Simulation summary

Q: What does MACE-MPA-0 (machine-learned potential) give for copper aluminum dioxide (CuAlO₂) in I4̄2d, no. 122?
A: The frequency of the lowest Γ-point optical mode (negative values denote imaginary frequencies) is 51.98 cm^-1.